Calculated properties

Calculations on In3Al2P3As2 [R3m] with r²SCAN+D3(BJ) yield a m_e* of 0.11 m_e.

With MACE-MPA-0 (machine-learned potential), we obtain for Pt₅Sn₂ [P4/mmm] (remark: without LO-TO splitting) a highest optical phonon frequency at Γ of 181 cm-1.

With r²SCANh, we obtain for GaNbO4 [F-43m] (+1.5% uniaxial strain along [110]) a computed minimum vertical band gap of 6.400 eV.

With HSE06, we obtain for InAl₃PAs₃ [P3m1] a computed E_g of 1.78 eV.

With PBEsol+D3(BJ), we obtain for Be₆S₅O [P31m] (+0.8% biaxial strain in the (0001) plane) (remark: without LO-TO splitting) a highest optical phonon frequency at Γ of 693 cm-1.

Calculations on Au₅Sn [R32] (at 5 GPa) with r2SCAN (remark: without LO-TO splitting) yield a highest optical phonon frequency at Γ of 147 cm-1.

With r2SCAN, we obtain for SrScAs [P4/nmm] (remark: doubtful) a bulk resistivity at room temperature of 72.5 μΩ·cm.

With HSE06, we obtain for In3PAsSb [P3m1] a computed E_g of 0.00 eV.